Conduction electrons in AgSc(CO₃)₂ in C2/c, No. 15 was studied in HSE06 with spin–orbit coupling, where its maximum PF/τ at 300 K equals 14 ×10¹⁰ W/(m K² s), its maximum PF/τ at 600 K equals 34 ×10¹⁰ W/(m K² s) and its maximum PF/τ at 900 K equals 44 ×10¹⁰ W/(m K² s).

Holes in HgCd3Te4 in I-42m was studied in r2SCAN with spin–orbit coupling (remark: The undoped crystal's own electrons and holes change the coefficient by 10 μV/K or more up to 10¹⁸ per cm³ at 600 K and up to 10¹⁹ at 900 K, and the second set's often at heavier doping and lower temperature too. Those values hang on the gap, and on giving electrons and holes the same relaxation time. r2SCAN usually makes a gap too narrow. HSE06 gives these bands a gap of 0.87 eV), where its (PF/τ)_max (900 K, abs(S) ≥ 100 μV/K) equals 30 ×10¹⁰ W/(m K² s).